Simulation summary

[HSE06] Na3CuGa4Si8O24 (P2): theoretical band gap with SOC = 3.49 eV
[HSE06] WV₁₅Mg₃₁CuO₇₂ (No. 143): theoretical band gap with SOC = 2.03 eV